Simulation summary

- fluorine-terminated rutile SnO2(110) at 9.3 F nm⁻², ligand transfer F* + Si(CH3)4 → CH3* + SiF(CH3)3, which hands CH3 to a top Sn atom (originally bonded to 5 O and 1 F), periodic surface cell, 1.29 nm² in area: r2SCAN+rVV10 (remark: sensitive to the slab's thickness; the product has a lower form) d(C–Sn) of the new bond in the product 2.14 angstrom